Computed values

compound, space group, method, result
Tl3CeSc2S6, C2/m, r2SCAN+rVV10, "sizes of spin moments (with spin-orbit coupling, Ce) 0.97 μB; net spin moment (with spin-orbit coupling) 0.99 μB per formula unit"
Co3Ir2, C2/m, r2SCAN, "sizes of spin moments (with spin-orbit coupling, Co) 2.04 μB; sizes of spin moments (with spin-orbit coupling, Ir) 0.55 μB; net spin moment (with spin-orbit coupling) 6.92 μB per formula unit"
triclinic VSn2KCl8, #2, r2SCAN+U+rVV10, "sizes of spin moments (with spin-orbit coupling, V) 1.74 μB; net spin moment (with spin-orbit coupling) 2.00 μB per formula unit"
hexagonal SnPt2Ce, #194, r2SCAN, "sizes of spin moments (with spin-orbit coupling, Ce) 0.69 μB"
rhombohedral NpBrClF, #160, r2SCAN+rVV10, "sizes of spin moments (with spin-orbit coupling, Np) 3.36 μB; net spin moment (with spin-orbit coupling) 3.88 μB per formula unit"
monoclinic PuY2N3, #12, r2SCAN, "sizes of spin moments (with spin-orbit coupling, Pu) 3.84 μB"
monoclinic UCsCl5, #15, r2SCAN+U, "sizes of spin moments (with spin-orbit coupling, U) 1.73 μB"
tetragonal Ir4Rh5Cr4, #87, r2SCAN, "sizes of spin moments (with spin-orbit coupling, Cr) 2.65 μB; sizes of spin moments (with spin-orbit coupling, Rh) 0.23 μB"
Li3Ce2US6, C2/m, r2SCAN, "sizes of spin moments (with spin-orbit coupling, Ce) 1.00 μB; sizes of spin moments (with spin-orbit coupling, U) 2.33 μB"
MnSnF4, P-1, r2SCAN+U, "sizes of spin moments (with spin-orbit coupling, Mn) 4.23 μB"
monoclinic FeMn2I6, #12, r2SCAN+U+rVV10, "sizes of spin moments (with spin-orbit coupling, Mn) 4.61 μB; sizes of spin moments (with spin-orbit coupling, Fe) 3.65 μB"
tetragonal PaSrNa2F8, #119, r2SCAN, "sizes of spin moments (with spin-orbit coupling, Pa) 0.71 μB; net spin moment (with spin-orbit coupling) 0.86 μB per formula unit"
MnPd4Sn, C2/m, r2SCAN, "sizes of spin moments (with spin-orbit coupling, Mn) 4.15 μB"
LiNpCl5, C2/c, r2SCAN+rVV10, "sizes of spin moments (with spin-orbit coupling, Np) 2.70 μB; net spin moment (with spin-orbit coupling) 2.87 μB per formula unit"
tetragonal Pt3MnCa2Ge4, #115, r2SCAN, "sizes of spin moments (with spin-orbit coupling, Mn) 3.71 μB; net spin moment (with spin-orbit coupling) 3.44 μB per formula unit"
rhombohedral IrNi3, #166, r2SCAN, "sizes of spin moments (with spin-orbit coupling, Ni) 0.87 μB; sizes of spin moments (with spin-orbit coupling, Ir) 0.36 μB; net spin moment (with spin-orbit coupling) 2.77 μB per formula unit"
BiCu2O4, Fddd, r2SCAN+U, "sizes of spin moments (with spin-orbit coupling, Cu) 0.62 μB"
monoclinic Sr2PdCmO6, #14, r2SCAN, "sizes of spin moments (with spin-orbit coupling, Cm) 5.31 μB; net spin moment (with spin-orbit coupling) 5.83 μB per formula unit"
monoclinic NpY2Cs3S6, #12, r2SCAN+rVV10, "sizes of spin moments (with spin-orbit coupling, Np) 3.49 μB"
tetragonal CrFr4Te4, #121, r2SCAN+rVV10, "sizes of spin moments (with spin-orbit coupling, Cr) 2.57 μB"
Pa4H15, I-43d, r2SCAN, "sizes of spin moments (with spin-orbit coupling, Pa) 0.70 μB; net spin moment (with spin-orbit coupling) 4.73 μB per formula unit"
orthorhombic Np2OF8, #71, r2SCAN+rVV10, "sizes of spin moments (with spin-orbit coupling, Np) 1.63 μB"
orthorhombic IrRh4Ni, #36, r2SCAN, "sizes of spin moments (with spin-orbit coupling, Ni) 0.91 μB; sizes of spin moments (with spin-orbit coupling, Ir) 0.23 μB; net spin moment (with spin-orbit coupling) 2.30 μB per formula unit"
monoclinic Cu2Pt7Pd3, #10, r2SCAN, "sizes of spin moments (with spin-orbit coupling, Pd) 0.00 μB; sizes of spin moments (with spin-orbit coupling, Pt) 0.00 μB"